1. Li$_8$Ge (I4/mmm, No. 139): DFT-PBEsol (remark: without LO-TO splitting) highest zone-center phonon frequency 395 cm-1
2. Ti$_4$PbSiN$_2$ (P2/m, No. 10): DFT-r2SCAN (remark: without LO-TO splitting) highest zone-center phonon frequency 625 cm-1
3. ZrTaNbSb (I4/mmm, No. 139): DFT-PBEsol (remark: without LO-TO splitting) highest zone-center phonon frequency 222 cm-1
4. K$_2$BrI (P4/mmm, No. 123): PBEsol+D3 (remark: without LO-TO splitting) highest zone-center phonon frequency 150 cm-1
5. Hf3Cr2C2N3 (R3m): MACE-MPA-0 (machine-learned potential) (remark: without LO-TO splitting) highest zone-center phonon frequency 599 cm-1
6. Ba$_3$Lu$_2$S$_6$ (I4/mmm, No. 139): MACE-MPA-0 (machine-learned potential) (remark: without LO-TO splitting) highest zone-center phonon frequency 354 cm-1
7. VTiTaO$_6$ (P4$_2$nm, No. 102): PET-OMat-S (machine-learned potential) (remark: without LO-TO splitting) highest zone-center phonon frequency 801 cm-1
8. PbNbF$_6$ (Fm-3m, No. 225): DFT-PBEsol (remark: without LO-TO splitting) highest zone-center phonon frequency 582 cm-1
9. NaTaF$_6$ (P4$_2$/mcm, No. 132): PET-MAD-S 1.6 (machine-learned potential) (remark: without LO-TO splitting) highest zone-center phonon frequency 679 cm-1
10. BaCuIn (C2/m, No. 12): PET-OMat-S (machine-learned potential) (remark: without LO-TO splitting) highest zone-center phonon frequency 133 cm-1
11. HgAlSbSe (R3m): DFT-PBEsol (remark: without LO-TO splitting) highest zone-center phonon frequency 342 cm-1
12. Pt$_2$NiAg$_3$ (C2/m, No. 12): PET-OMat-S (machine-learned potential) (remark: without LO-TO splitting) highest zone-center phonon frequency 197 cm-1
13. Sc2MnAuC (P4/mmm): DFT (LDA) (remark: not the ground state; doubtful; without LO-TO splitting) highest zone-center phonon frequency 801 cm-1
14. Ag$_2$Zn$_2$AlGaSe$_6$ (P1, No. 1): PET-OMAD-S+D3(BJ) (machine-learned potential) (remark: without LO-TO splitting) highest zone-center phonon frequency 386 cm-1
15. MnOs$_4$Co$_2$Pd (I4/mmm, No. 139): DFT-PBEsol (remark: without LO-TO splitting) highest zone-center phonon frequency 262 cm-1
16. Ca$_2$Cr$_2$O$_5$ (P4/mmm, No. 123): DFT-PBEsol (remark: not the ground state; without LO-TO splitting) highest zone-center phonon frequency 629 cm-1